amorphous Al2O3 on monolayer MoS2, S atom (bonded to 1 S at 2.02 Å and 3 Mo at 2.39 to 2.40 Å; bonded to the added S; 1.4 Å into the monolayer MoS2 from the interface) at S on O's site (charge +2; 0.6 Å into the amorphous Al2O3 from the interface) in a stack | HSE06 on HSE06+D3(BJ) geometries (remark: one small model of the interface; includes a wider rearrangement of the stack; atoms move off their sites) | ground-state intrinsic atomic orbital charge q_IAO of S: 0.16 e